When the process e⁻ + Ru(C6H6) → Ru⁻ + C6H6 (DEA, gas phase) is calculated with r2SCAN-D4//ωB97X-D3(BJ) (remark: not checked against measurements; an atom's spin-orbit lowering may be too small), the E_th (thermochemical, 0 K) is 1.06 eV. We ran B2GP-PLYP-D3(BJ)//ωB97X-D3(BJ) on the gas-phase dissociative ionization e⁻ + GeMe(SiH3) → GeMe + SiH3⁺ + 2 e⁻ (remark: not checked against measurements) and found that its E_th (thermochemical, 0 K) is 10.41 eV. We ran CCSD(T)//ωB97X-D3(BJ) on the gas-phase dissociative ionization e⁻ + iPrOH → iPr + OH⁺ + 2 e⁻ (parent molecule: isopropanol) and found that its E_th (thermochemical, 0 K) is 16.95 eV. When the gas-phase ion-pair formation e⁻ + InCl3(AsH3) → InCl3⁻ + AsH3⁺ + e⁻ is calculated with PBE0-D3(BJ)//ωB97X-D3(BJ) (remark: not checked against measurements), the E_th (thermochemical, 0 K) is 7.87 eV. We ran CCSD(T)//ωB97X-D3(BJ) on the reaction W(NH2)3(g) + e⁻ → W(NH2)2⁺(g) + NH2⁻(g) + e⁻ (remark: not checked against measurements) and found that its E_th (thermochemical, 0 K) is 9.90 eV. When gas-phase negative ion formation via e⁻ + PtF5 → PtF4⁻ + F is calculated with B2GP-PLYP-D3(BJ)//ωB97X-D3(BJ) (remark: not checked against measurements), the E_th (thermochemical, 0 K) is -3.94 eV. We ran r2SCAN-D4//ωB97X-D3(BJ) on the gas-phase ion-pair formation e⁻ + LaH(OMe)2 → La(OMe)2⁺ + H⁻ + e⁻ (remark: not checked against measurements) and found that its E_th (thermochemical, 0 K) is 6.78 eV. We ran CCSD(T)//ωB97X-D3(BJ) on the gas-phase ion-pair formation e⁻ + PtOF → PtF⁺ + O⁻ + e⁻ (remark: not checked against measurements; a ground state's spin is unsure) and found that its E_th (thermochemical, 0 K) is 12.86 eV.